Simulation summary

Q: What does RPBE give for FeRh4(121) surface (I4/m)?
A: The ΔE_O (RPBE) is 0.34 eV, the ΔE_C (RPBE) is 1.53 eV and the RPBE adsorption energy difference E_ads(C) − E_ads(O) is 1.196 eV.

Q: What does RPBE give for Co3Fe2Ge(10-12) surface (P-3m1)?
A: The ΔE_O (RPBE) is -0.378 eV.

Q: What does RPBE give for Cu2O5Sr3(001) surface (Immm)?
A: The ΔE_O (RPBE) is 2.41 eV, the ΔE_Cl (RPBE) is -0.38 eV and the RPBE adsorption energy difference E_ads(O) − E_ads(Cl) is 2.80 eV.

Task: estimate the RPBE result for AgHg5Pd6(001) surface (P2/m) (remark: relaxed again to a volume 9% larger than its try's).
Answer: ΔE_O (RPBE) 2.17 eV, RPBE-calculated adsorption energy E_ads for CO -0.82 eV and DFT-RPBE adsorption energy of atomic oxygen minus that of CO 2.988 eV

Task: estimate the RPBE result for Co3Fe2Si(10-12) surface (P-3m1) (slab: large).
Answer: ΔE_O (RPBE) -0.409 eV

Q: What does RPBE give for FeNi4(121) surface (I4/m)?
A: The ΔE_O (RPBE) is 0.047 eV.

Q: What does RPBE give for CoFeSb2Ti2(11-20) surface (R3m) (slab: large)?
A: The ΔE_O (RPBE) is -1.57 eV.

Task: estimate the RPBE result for Co3Mn5(100) surface (Cmmm).
Answer: ΔE_O (RPBE) -1.052 eV

Q: What does RPBE give for Ce3Ge4Mn4(001) surface (Immm)?
A: The ΔE_O (RPBE) is -2.60 eV, the ΔE_N (RPBE) is -1.94 eV and the RPBE adsorption energy difference E_ads(N) − E_ads(O) is 0.653 eV.

Task: estimate the RPBE result for PdPrSn(101) surface (Pnma).
Answer: ΔE_O (RPBE) -1.15 eV, RPBE-calculated adsorption energy E_ads for CO -1.10 eV and DFT-RPBE adsorption energy of atomic oxygen minus that of CO -0.05 eV

Task: estimate the RPBE result for AsCu3(0001) surface (P63/mmc).
Answer: ΔE_O (RPBE) 0.95 eV

Task: estimate the RPBE result for the (110) surface of Fe3Ge (Fm-3m).
Answer: ΔE_O (RPBE) -0.55 eV, ΔE_C (RPBE) 1.36 eV and RPBE adsorption energy difference E_ads(C) − E_ads(O) 1.91 eV

Task: estimate the RPBE result for Pd2ScSn2 (Pmmn) (remark: −0.72 eV and −1.15 eV on other faces).
Answer: ΔE_O (RPBE) -1.58 eV

Q: What does RPBE give for B4Mo3Nb(211) surface (Amm2)?
A: The ΔE_O (RPBE) is -1.14 eV, the ΔE_C (RPBE) is 1.31 eV and the RPBE adsorption energy difference E_ads(C) − E_ads(O) is 2.45 eV.

Q: What does RPBE give for FLa2N(0001) surface (R-3m)?
A: The ΔE_O (RPBE) is -2.561 eV.

Task: estimate the RPBE result for As4Cd2Pb(001) surface (Pnma) (remark: relaxed again to a volume 9% larger than its try's).
Answer: ΔE_O (RPBE) 1.09 eV, RPBE-calculated adsorption energy E_ads for CO -0.03 eV and DFT-RPBE adsorption energy of atomic oxygen minus that of CO 1.12 eV